Formula  Space group  Functional  Density of states within about 0.4 eV of the Fermi energy [states/eV per atom]  Degree of spin polarisation around EF [%]  Maximum spin magnetic moment on a single atom [μB]
MnPdNi4  P-1  DFT-r2SCAN  0.793  -58.97  3.734